First-principles data

- NaCdBi (space group #62): DFT (r2SCAN) magnetization M 0.00 μB/atom
- RbRa2Br5 (space group #140): r2SCAN+rVV10 magnetization M 0.00 μB/atom
- Na4CdAs2 (space group #166): r2SCAN+rVV10 magnetization M 0.00 μB/atom
- lithium tetrahydrogallate (space group #82): DFT (r2SCAN) magnetization M 0.00 μB/atom
- K2Li2TiS4 (space group #68): HSEsol magnetization M 0.00 μB/atom
- Ba2GeS4 (space group #40): DFT-PBE magnetization M 0.00 μB/atom
- Al3SbTe3 (space group #8): r2SCAN+rVV10 magnetization M 0.00 μB/atom
- LiBiO2 (space group #15): hybrid DFT (HSE06) magnetization M 0.00 μB/atom
- Tl3CrO4 (space group #42): r2SCAN+U magnetization M 0.12 μB/atom
- cesium hexabromoselenate(IV) (space group #225): r2SCAN+rVV10 magnetization M 0.00 μB/atom
- Cu3Mg2GaO8 (space group #166): DFT (r2SCAN) magnetization M 0.00 μB/atom
- LiCo2F7 (space group #15): r2SCAN+U magnetization M 0.00 μB/atom
- Ba2BiPaO6 (space group #148): DFT (r2SCAN) magnetization M 0.00 μB/atom
- SmNiZn (space group #189): DFT-PBE (remark: 4f moments left out) magnetization M 0.00 μB/atom
- LiPdRuF6 (space group #149): r2SCAN+rVV10 magnetization M 0.00 μB/atom
- Sr3Nb2O8 (space group #166): DFT-PBE magnetization M 0.00 μB/atom
- EuCo2P2 (space group #139): DFT (r2SCAN) magnetization M 1.63 μB/atom
- Na2SrCo(PO4)2 (space group #14): r2SCAN+U (remark: the magnetic order is undecided) magnetization M 0.00 μB/atom
- TiWP2 (space group #187): DFT-PBE magnetization M 0.00 μB/atom
- Ba2GaUO6 (space group #225): r2SCAN+U magnetization M 0.00 μB/atom
- defect chalcopyrite CdAl2Se4 (space group I-4): r2SCAN+rVV10 magnetization M 0.00 μB/atom
- KCuO2 (space group Cmcm): r2SCAN+rVV10 magnetization M 0.00 μB/atom
- AuAl (space group Pnma): DFT (r2SCAN) magnetization M 0.00 μB/atom
- CoFeS2 (space group #160): DFT (r2SCAN) magnetization M 0.00 μB/atom